MnNiPd14 [P4/mmm] / DFT (r2SCAN) / enthalpy of formation: -0.09 eV per atom
V8Hf3Sc [Cm] / DFT (r2SCAN) / enthalpy of formation: 0.06 eV per atom